Computed values

Within r2SCAN meta-GGA, a neutral Ga vacancy defect (Vac_Ga) in GaBa₂AsO (space group P-1, #2) (30-atom cell) is found to have a theoretical largest spacing between adjacent energy levels near the Fermi level of 0.411 eV and a theoretical HOMO-LUMO energy gap ΔE_HL of 0.000 eV.